DFT results

crystal & space group & theory & remark & net magnetization [μB per atom] \\
\hline
rutile molybdenum(IV) oxide & - & LDA+U & - & 0.67 \\
CsLi2CeCl6 & R-3 & r²SCAN & - & 0.10 \\
tetragonal NbMnPt$_{2}$ & I4/mmm & r²SCAN & not the ground state & 0.78 \\
TaFeIr2 & I-4m2 & optB88-vdW & not the ground state & 0.60 \\